Simulation summary

Formula & System & Functional & Remark & Mean electron affinity of the two faces [eV] & Calculated VBM–CBM gap (counting any surface states) [eV] \\
\hline
freestanding ZrO$_{2}$ membrane with (001) faces and 6 cation layers, derived from the tetragonal P42/nmc polymorph & indexed on a 3.6 × 3.6 × 5.2 Å cell, with 2 NH3 taken up on each face per 26 Å² cell & one-shot HSE06 on r²SCAN+rVV10 orbitals and geometries & not checked against measurements; the lowest empty level may be a vacuum state; it may have no barrier to the lower form; sensitive to the arrangement of H; only metastable; the k-mesh can miss a band edge & 0.61 & 4.6 \\